Simulation summary

According to DFT-r2SCAN, A15 Nb3Pt (space group Pm-3n) has a density of states at the Fermi level of 1.36 per eV per atom.
At the DFT-r2SCAN level, SrNiAuP (space group P4/nmm) shows a density of states at the Fermi level of 0.49 per eV per atom.